Simulation summary

At the r2SCAN+U level, MnIrO4 (space group Cmmm) shows an unscreened Drude plasma frequency ħω_p of 1.95 eV, a lowest unscreened intraband plasma energy over electric-field directions of 1.15 eV, a ħω of the lowest plasmon of 7.86 eV, a solar absorptivity of the opaque material of 65 %, a luminous transmittance of a 10 nm thick film of 39 % and a spectral width of the hyperbolic regime of 0.00 eV.
According to r2SCAN, LaPdCuAs2 (space group I-4m2) has an unscreened Drude plasma frequency ħω_p of 3.97 eV, a lowest unscreened intraband plasma energy over electric-field directions of 3.73 eV, a ħω of the lowest plasmon of 14.24 eV, a solar absorptivity of the opaque material of 46 %, a luminous transmittance of a 10 nm thick film of 32 % and a spectral width of the hyperbolic regime of 0.00 eV.
At the r2SCAN level, Sr3NiC4 (space group C2/m) shows an unscreened Drude plasma frequency ħω_p of 2.60 eV, a lowest unscreened intraband plasma energy over electric-field directions of 1.87 eV, a ħω of the lowest plasmon of 11.42 eV, a solar absorptivity of the opaque material of 65 %, a luminous transmittance of a 10 nm thick film of 54 % and a spectral width of the hyperbolic regime of 0.00 eV.
According to r2SCAN, MgTa3B8 (space group P6/mmm) has an unscreened Drude plasma frequency ħω_p of 5.33 eV, a lowest unscreened intraband plasma energy over electric-field directions of 4.19 eV, a plasmonic quality factor −ε_1/ε_2 at 633 nm of 0.39, a solar absorptivity of the opaque material of 35 %, a luminous transmittance of a 10 nm thick film of 29 % and a mean imaginary dielectric constant ε₂ due to interband transitions at wavelengths of 800 to 2500 nm of 48.
According to r2SCAN+rVV10, CsCl-type indium monotelluride has an unscreened Drude plasma frequency ħω_p of 6.51 eV, a ħω of the lowest plasmon of 14.13 eV, a plasmonic quality factor −ε_1/ε_2 at 633 nm of 0.06, a solar absorptivity of the opaque material of 42 %, a luminous transmittance of a 10 nm thick film of 45 % and a mean imaginary dielectric constant ε₂ due to interband transitions at wavelengths of 800 to 2500 nm of 8.9.
According to r2SCAN, TaNbB4 (space group Immm) has an unscreened Drude plasma frequency ħω_p of 8.41 eV, a lowest unscreened intraband plasma energy over electric-field directions of 8.04 eV, a ħω of the lowest plasmon of 23.63 eV, a plasmonic quality factor −ε_1/ε_2 at 633 nm of 0.77, a solar absorptivity of the opaque material of 23 % and a luminous transmittance of a 10 nm thick film of 22 %.
According to r2SCAN, Mg2PdIn8 (space group P4/mmm) has an unscreened Drude plasma frequency ħω_p of 6.99 eV, a lowest unscreened intraband plasma energy over electric-field directions of 6.03 eV, a ħω of the lowest plasmon of 11.55 eV, a plasmonic quality factor −ε_1/ε_2 at 633 nm of 1.8, a solar absorptivity of the opaque material of 14 % and a luminous transmittance of a 10 nm thick film of 15 %.
At the r2SCAN level, YSc2Ag3 (space group P4/mmm) shows an unscreened Drude plasma frequency ħω_p of 4.73 eV, a lowest unscreened intraband plasma energy over electric-field directions of 4.00 eV, a ħω of the lowest plasmon of 11.15 eV, a plasmonic quality factor −ε_1/ε_2 at 633 nm of 0.41, a solar absorptivity of the opaque material of 40 % and a luminous transmittance of a 10 nm thick film of 50 %.
According to r2SCAN, YPd4Ga8 (space group I4/mmm) has an unscreened Drude plasma frequency ħω_p of 4.69 eV, a lowest unscreened intraband plasma energy over electric-field directions of 4.16 eV, a ħω of the lowest plasmon of 14.73 eV, a plasmonic quality factor −ε_1/ε_2 at 633 nm of 0.18, a solar absorptivity of the opaque material of 37 % and a luminous transmittance of a 10 nm thick film of 19 %.
According to r2SCAN+U, Cu3MgNi4O12 (space group Im-3) has an unscreened Drude plasma frequency ħω_p of 2.63 eV, a solar absorptivity of the opaque material of 59 %, a luminous transmittance of a 10 nm thick film of 53 % and a mean imaginary dielectric constant ε₂ due to interband transitions at wavelengths of 800 to 2500 nm of 16.
According to r2SCAN, TaPd4Pt (space group C2/m) has an unscreened Drude plasma frequency ħω_p of 4.51 eV, a lowest unscreened intraband plasma energy over electric-field directions of 4.20 eV, a ħω of the lowest plasmon of 22.77 eV, a solar absorptivity of the opaque material of 37 %, a luminous transmittance of a 10 nm thick film of 15 % and a spectral width of the hyperbolic regime of 0.00 eV.
According to r2SCAN, CaFeRhC2 (space group I-4m2) has an unscreened Drude plasma frequency ħω_p of 2.62 eV, a ħω of the lowest plasmon of 12.24 eV, a solar absorptivity of the opaque material of 54 %, a luminous transmittance of a 10 nm thick film of 31 % and a mean imaginary dielectric constant ε₂ due to interband transitions at wavelengths of 800 to 2500 nm of 24.
According to r2SCAN, BaW2P2 (space group I4/mmm) has an unscreened Drude plasma frequency ħω_p of 3.00 eV, a lowest unscreened intraband plasma energy over electric-field directions of 1.18 eV, a ħω of the lowest plasmon of 18.08 eV, a solar absorptivity of the opaque material of 56 %, a luminous transmittance of a 10 nm thick film of 27 % and a spectral width of the hyperbolic regime of 0.00 eV.
At the r2SCAN level, CaNi6Zn6 (space group Immm) shows an unscreened Drude plasma frequency ħω_p of 4.17 eV, a lowest unscreened intraband plasma energy over electric-field directions of 3.04 eV, a ħω of the lowest plasmon of 13.27 eV, a plasmonic quality factor −ε_1/ε_2 at 633 nm of 0.59, a solar absorptivity of the opaque material of 34 % and a luminous transmittance of a 10 nm thick film of 29 %.
At the r2SCAN level, TiMoN2 (space group P4/mmm) shows an unscreened Drude plasma frequency ħω_p of 6.18 eV, a lowest unscreened intraband plasma energy over electric-field directions of 6.03 eV, a ħω of the lowest plasmon of 12.61 eV, a plasmonic quality factor −ε_1/ε_2 at 633 nm of 1.3, a solar absorptivity of the opaque material of 25 % and a luminous transmittance of a 10 nm thick film of 32 %.
At the r2SCAN level, BaMg2PtGa (space group P4/mmm) shows an unscreened Drude plasma frequency ħω_p of 2.54 eV, a ħω of the lowest plasmon of 10.49 eV, a solar absorptivity of the opaque material of 54 %, a luminous transmittance of a 10 nm thick film of 24 %, a spectral width of the hyperbolic regime of 0.00 eV and a mean imaginary dielectric constant ε₂ due to interband transitions at wavelengths of 800 to 2500 nm of 14.
According to r2SCAN, Hf2Au (space group I4/mmm) has an unscreened Drude plasma frequency ħω_p of 3.80 eV, a lowest unscreened intraband plasma energy over electric-field directions of 3.21 eV, a ħω of the lowest plasmon of 13.66 eV, a solar absorptivity of the opaque material of 45 %, a luminous transmittance of a 10 nm thick film of 23 % and a spectral width of the hyperbolic regime of 0.00 eV.
According to r2SCAN, Pd7GaGe2 (space group I4/mmm) has an unscreened Drude plasma frequency ħω_p of 4.52 eV, a lowest unscreened intraband plasma energy over electric-field directions of 4.25 eV, a plasmonic quality factor −ε_1/ε_2 at 633 nm of 0.45, a solar absorptivity of the opaque material of 37 %, a luminous transmittance of a 10 nm thick film of 26 % and a spectral width of the hyperbolic regime of 0.00 eV.
According to r2SCAN, Y2Ru2Ga2C (space group C2/m) has an unscreened Drude plasma frequency ħω_p of 3.37 eV, a lowest unscreened intraband plasma energy over electric-field directions of 2.15 eV, a ħω of the lowest plasmon of 15.59 eV, a solar absorptivity of the opaque material of 49 %, a luminous transmittance of a 10 nm thick film of 25 % and a spectral width of the hyperbolic regime of 0.00 eV.
At the r2SCAN level, NiPtGa6 (space group C2/m) shows an unscreened Drude plasma frequency ħω_p of 6.17 eV, a lowest unscreened intraband plasma energy over electric-field directions of 5.78 eV, a ħω of the lowest plasmon of 14.78 eV, a plasmonic quality factor −ε_1/ε_2 at 633 nm of 0.59, a solar absorptivity of the opaque material of 29 % and a luminous transmittance of a 10 nm thick film of 20 %.
At the r2SCAN level, LiPrSn2 (space group Cmcm) shows an unscreened Drude plasma frequency ħω_p of 3.29 eV, a lowest unscreened intraband plasma energy over electric-field directions of 1.90 eV, a ħω of the lowest plasmon of 13.20 eV, a solar absorptivity of the opaque material of 44 %, a luminous transmittance of a 10 nm thick film of 26 % and a spectral width of the hyperbolic regime of 0.00 eV.
At the r2SCAN level, Rh3Sb2As2 (space group P21/c) shows an unscreened Drude plasma frequency ħω_p of 2.76 eV, a lowest unscreened intraband plasma energy over electric-field directions of 2.52 eV, a ħω of the lowest plasmon of 19.45 eV, a solar absorptivity of the opaque material of 47 %, a luminous transmittance of a 10 nm thick film of 23 % and a spectral width of the hyperbolic regime of 0.00 eV.
According to r2SCAN, Sr2Ag2In (space group C2/m) has an unscreened Drude plasma frequency ħω_p of 3.06 eV, a lowest unscreened intraband plasma energy over electric-field directions of 2.36 eV, a ħω of the lowest plasmon of 8.75 eV, a plasmonic quality factor −ε_1/ε_2 at 633 nm of 0.73, a solar absorptivity of the opaque material of 35 % and a luminous transmittance of a 10 nm thick film of 38 %.
According to r2SCAN, Ca5RhAg4 (space group P4/mmm) has an unscreened Drude plasma frequency ħω_p of 5.08 eV, a lowest unscreened intraband plasma energy over electric-field directions of 4.95 eV, a ħω of the lowest plasmon of 10.26 eV, a plasmonic quality factor −ε_1/ε_2 at 633 nm of 1.1, a solar absorptivity of the opaque material of 29 % and a luminous transmittance of a 10 nm thick film of 46 %.
At the r2SCAN level, Sr2Ag5Zn2 (space group P4/mmm) shows an unscreened Drude plasma frequency ħω_p of 5.43 eV, a lowest unscreened intraband plasma energy over electric-field directions of 4.84 eV, a ħω of the lowest plasmon of 4.28 eV, a transparency bandwidth above the plasmon resonance of 0.00 eV, a plasmonic quality factor −ε_1/ε_2 at 633 nm of 1.5 and a solar absorptivity of the opaque material of 21 %.
According to r2SCAN, CuAg5Au2 (space group Pbam) has an unscreened Drude plasma frequency ħω_p of 8.09 eV, a lowest unscreened intraband plasma energy over electric-field directions of 7.87 eV, a plasmonic quality factor −ε_1/ε_2 at 633 nm of 6.4, a solar absorptivity of the opaque material of 15 %, a luminous transmittance of a 10 nm thick film of 57 % and a spectral width of the hyperbolic regime of 0.00 eV.
According to r2SCAN, La2Pt3GaSn4 (space group P-4m2) has an unscreened Drude plasma frequency ħω_p of 4.21 eV, a lowest unscreened intraband plasma energy over electric-field directions of 2.52 eV, a ħω of the lowest plasmon of 13.11 eV, a plasmonic quality factor −ε_1/ε_2 at 633 nm of 0.04, a solar absorptivity of the opaque material of 43 % and a luminous transmittance of a 10 nm thick film of 27 %.
According to r2SCAN, IrPd (space group Pmmn) has an unscreened Drude plasma frequency ħω_p of 5.87 eV, a lowest unscreened intraband plasma energy over electric-field directions of 5.03 eV, a plasmonic quality factor −ε_1/ε_2 at 633 nm of 0.88, a solar absorptivity of the opaque material of 21 %, a luminous transmittance of a 10 nm thick film of 11 % and a spectral width of the hyperbolic regime of 0.00 eV.
At the r2SCAN level, Ti2Pd3Au6 (space group C2/m) shows an unscreened Drude plasma frequency ħω_p of 2.96 eV, a lowest unscreened intraband plasma energy over electric-field directions of 2.59 eV, a ħω of the lowest plasmon of 22.12 eV, a solar absorptivity of the opaque material of 42 %, a luminous transmittance of a 10 nm thick film of 15 % and a spectral width of the hyperbolic regime of 0.00 eV.
At the r2SCAN level, Y2ScZr3N6 (space group C2/m) shows an unscreened Drude plasma frequency ħω_p of 5.96 eV, a lowest unscreened intraband plasma energy over electric-field directions of 5.82 eV, a ħω of the lowest plasmon of 2.37 eV, a transparency bandwidth above the plasmon resonance of 0.45 eV, a plasmonic quality factor −ε_1/ε_2 at 633 nm of 4.0 and a solar absorptivity of the opaque material of 31 %.
According to r2SCAN, LaSc3 (space group P-6m2) has an unscreened Drude plasma frequency ħω_p of 2.62 eV, a lowest unscreened intraband plasma energy over electric-field directions of 1.25 eV, a ħω of the lowest plasmon of 11.87 eV, a plasmonic quality factor −ε_1/ε_2 at 633 nm of 0.45, a solar absorptivity of the opaque material of 36 % and a luminous transmittance of a 10 nm thick film of 23 %.
According to r2SCAN, HfTi2NiCu2Al3 (space group Amm2) has an unscreened Drude plasma frequency ħω_p of 2.42 eV, a lowest unscreened intraband plasma energy over electric-field directions of 1.67 eV, a ħω of the lowest plasmon of 16.39 eV, a plasmonic quality factor −ε_1/ε_2 at 633 nm of 0.03, a solar absorptivity of the opaque material of 43 % and a luminous transmittance of a 10 nm thick film of 23 %.